Computed values

Task: estimate the transition-state theory on r2SCAN+rVV10 result for the reaction [C4H9O3P]H* + HfCp(NMe2)3 → [C4H9O3P]Hf(C5H5)(NMe2)2* + HNMe2 (HfCp(NMe2)3 = (cyclopentadienyl)tris(dimethylamido)hafnium) at a full inhibitor layer of butylphosphonic acid (bound by BuPO3H2 → PC4H10O3* + ½ H2; 5.7 per nm²), less one molecule per cell, on clean Ru(0001) (10 Pa gas pressure, 1.57 nm² cell) (remark: not checked against measurements; a spectator ligand has slipped on or left its metal; an unconfirmed saddle; the reference layer relaxed to a lower form; the separated products may be too high; with estimated vibrations).
Answer: log10 of the net rate per site in s⁻¹, ignoring competing reactions (150 °C) -25.2, log10 of the net rate per site in s⁻¹, ignoring competing reactions (250 °C) -21.7 and log10 of the net rate per site in s⁻¹, ignoring competing reactions (350 °C) -19.3